Computed values

Calculations on the (100) facet of tetragonal W8Cr (space group I4/mmm) (9.4 Å thick) with DFT-HSE06 yield a density of states within about 0.2 eV of the Fermi level of 0.549 states/eV per atom.

Calculations on a (11-20)-oriented film of ruthenium monoboride (approximately 7 Å thick, with Fe on the outermost Ru sites) with DFT-HSE06 yield a density of states within about 0.2 eV of the Fermi level of 0.109 states/eV per atom, a spin polarisation near the Fermi level of -1.83 % and a largest spin moment on one atom of 2.256 μB.

With DFT-HSE06, we obtain for the (001) facet of monoclinic Ca3IrSn3 (space group C2/m) (14.3 Å thick) a density of states within about 0.2 eV of the Fermi level of 0.471 states/eV per atom.

Calculations on a (100)-oriented film of Au2Cu8Ge (slab thickness of about 13 Å, surface indexed in the ordered cell) with DFT (LDA) yield a density of states within about 0.2 eV of the Fermi level of 0.333 states/eV per atom.